Computed values

Task: estimate the optB88-vdW result for SrMg4Y3 (space group P4/mmm).
Answer: density of states N(E) averaged over approximately EF ± 0.4 eV 1.032 states/eV per atom

Q: What does HSE06 give for the Sb_Te defect (next to 3 Cd and 1 Zn) in Cd1 Se2 Te2 Zn3 (space group P3m1, No. 156) (25% Sb substitution)?
A: The calculated energy gap between occupied and unoccupied states is 0.000 eV.

Task: estimate the r2SCAN result for the (001) P2 Pt5 surface (space group C2/c, No. 15) (3.7 Å thick layer).
Answer: mean distance to the closest neighbouring atom 2.189 Å, film thickness measured between the outermost atomic centers 3.135 Å and minimum distance between any two atoms 2.169 Å

Task: estimate the r²SCAN+D3(BJ) result for the Ba_K defect in As2 K2 O1 Sc2 (space group I4/mmm, No. 139) (on 1 of 10 sublattice sites).
Answer: calculated maximum bandgap in the neighbourhood of the Fermi energy 0.307 eV and calculated energy gap between occupied and unoccupied states 0.000 eV

Q: What does SevenNet-l3i5 (machine-learned potential) give for the neutral v_O defect (4-fold site) in Ge2 K2 O7 Pb2 (space group P-3, No. 147) (26 atoms per supercell, pure elements as reference)?
A: The defect formation enthalpy ΔHf is 3.27 eV.

Task: estimate the r2SCAN result for Bi substituting for Hg (site 1 of 2) in AgHg2BSe4 (space group I-4) (1 in 8) (remark: doubtful).
Answer: substitutional energy 0.89 eV

Q: What does HSE06 give for the neutral Al_Ga defect in Al3 Ga1 Hf2 (space group R-3m, No. 166) (24 atoms per supercell, pure elements as reference) (remark: doubtful: it includes the strain energy of another functional's geometry)?
A: The defect formation enthalpy ΔHf is 0.03 eV.

Task: estimate the WC result for the (11-20) magnesium cyanamide surface (space group P63/mmc, No. 194) (4.9 Å thick layer).
Answer: CBM depth below vacuum 1.85 eV

Task: estimate the HSE06 result for the (110) surface of Ti2Ru5Al3 (space group P2/m) (8.3 Å film).
Answer: density of states N(E) averaged over approximately EF ± 0.2 eV 0.268 states/eV per atom

Q: What does HSE06 give for the Re_Mn defect in Al1 Mn2 (space group I4/mmm, No. 139) (on 1 of 18 sublattice sites)?
A: The substitutional energy is -1.81 eV.

Task: estimate the B1WC result for the Hf_V defect (site 2 of 2) in O6 Sc3 V1 (space group R-3, No. 148) (on 1 of 4 sublattice sites).
Answer: calculated maximum bandgap in the neighbourhood of the Fermi energy 2.117 eV, calculated energy gap between occupied and unoccupied states 0.623 eV, total magnetic moment per cell 7 Bohr magnetons and highest spin moment of any atom 2.449 Bohr magnetons

Q: What does PBEsol give for InAl2As3 (space group Pmn21)?
A: The vL (polycrystal) is 5.027 km s⁻¹, the vt (polycrystal) is 2.795 km s⁻¹ and the ΘD (elastic) is 319.2 K.

Task: estimate the HSE06 result for the Na_Ta defect in CrSi2-type tantalum digermanide (16.7% Na substitution).
Answer: density of states N(E) averaged over approximately EF ± 0.4 eV 0.267 states/eV per atom

Q: What does r2SCAN give for B3 C3 Si4 Ti10 (space group P2/m, No. 10)?
A: The ρ is 4.243 g/cm^3, the mean distance to the closest neighbouring atom is 2.246 Å, the lattice parameter a is 5.408 Å, the cell length b is 3.111 Å, the length of lattice vector c is 15.45 Å and the lattice angle β of the conventional cell is 96.72 °.

Q: What does PBEsol give for the (010) F4 Mn1 Zn1 surface (space group P21/c, No. 14) (9.6 Å thick layer) (remark: not the ground state)?
A: The γ_surf is 0.50 J m⁻².

Task: estimate the r2SCAN result for Ag3 Ba1 Sb2 (space group C2/m, No. 12).
Answer: lattice parameter a 17.63 Å, cell length b 4.674 Å, length of lattice vector c 8.382 Å, ρ 7.464 g/cm^3, mean distance to the closest neighbouring atom 2.931 Å and lattice angle β of the conventional cell 114.8 °

Q: What does r2SCAN give for C4 Hf6 N1 Zr2 (space group C2/m, No. 12)?
A: The ΔHf is -1.05 eV per atom.

Task: estimate the LDA result for the As_C defect in Ag1 C1 N1 O1 (space group P21/m, No. 11) (on 1 of 8 sublattice sites).
Answer: total magnetic moment per cell 1 Bohr magnetons and highest spin moment of any atom 0.243 Bohr magnetons

Task: estimate the r²SCAN+SOC result for a two-dimensional (2D) nanosheet of Hf1 Nb1 S6 Zr1.
Answer: work function Φ 5.48 eV

Q: What does r²SCAN+rVV10 give for the (100) Au2 Sc2 Zn3 surface (space group C2/m, No. 12) (4.4 Å thick layer)?
A: The γ_surf is 1.57 J m⁻².

Q: What does HISS give for the (010) Mg1 S4 Zn3 surface (space group Cm, No. 8) (3.8 Å thick layer)?
A: The CBM depth below vacuum is 2.70 eV.

Task: estimate the GW (G0W0 from r²SCAN) result for a two-dimensional (2D) nanosheet of NaCN4H3O (space group Pmma, No. 51) (1 layer thick) (remark: doubtful).
Answer: calculated minimum vertical band gap 8.557 eV

Task: estimate the r2SCAN result for N6 Ti1 Zr5 (space group P-6, No. 174).
Answer: V/N 12.7 Å^3/atom

Task: estimate the SOGGA result for the neutral Ta_Nb defect (site 1 of 2) in C5 Nb2 Ta2 Ti1 (space group R3m, No. 160) (40 atoms per supercell, pure elements as reference) (remark: doubtful: it includes the strain energy of another functional's geometry).
Answer: defect formation enthalpy ΔHf -0.07 eV

Task: estimate the PBEsol+DMFT result for the (010) cobalt phosphosulfide surface (space group Pmn21, No. 31) (4.4 Å thick layer).
Answer: largest long-lived d-shell local moment in the paramagnetic state 0.224 Bohr magnetons, max. d-shell μ_inst 1.395 Bohr magnetons and quasiparticle mass enhancement 1.395

Task: estimate the PBEsol result for the neutral v_Ti defect (6-fold site) in Ge1 N2 Ti3 (space group P63/mmc, No. 194) (48 atoms per supercell, pure elements as reference).
Answer: defect formation enthalpy ΔHf 3.97 eV

Q: What does HSE06 give for the (001) surface of Mg5Ga2 (space group C2/c) (9.1 Å film) (remark: doubtful: it includes the strain energy of another functional's geometry)?
A: The γ_surf is 0.74 J m⁻².

Q: What does HSE06 give for the Cu_Si defect in barium disilicide (space group P6/mmm, No. 191) (on 1 of 24 sublattice sites) (remark: doubtful: the cells may differ in a second way, such as a distortion that only some of them made, so their differences needn't come from the stated change)?
A: The substitutional energy is -1.29 eV.

Q: What does r2SCAN give for the Zn_Li defect in lithium orthotantalate (space group I-43m, No. 217) (on 1 of 12 sublattice sites)?
A: The lattice parameter a is 8.432 Å, the average distance from the dopant site to its 6 nearest neighbors is 2.137 Å and the change in average atomic volume is 0.996 %.

Task: estimate the PBEsol result for the Si_Ni defect in 2H-barium nickelate (space group P63/mmc, No. 194) (on 1 of 6 sublattice sites).
Answer: calculated maximum bandgap in the neighbourhood of the Fermi energy 1.233 eV and calculated energy gap between occupied and unoccupied states 1.233 eV

Task: estimate the PET-OMat-S (machine-learned potential) result for the (110) surface of Ni8P (space group I4/mmm) (10.3 Å film).
Answer: γ_surf 2.44 J m⁻²

Q: What does mBJ give for Mg2NH (space group Fd-3m) (remark: doubtful)?
A: The direction-averaged hole mass mh (harmonic mean) is 1.303 m_0.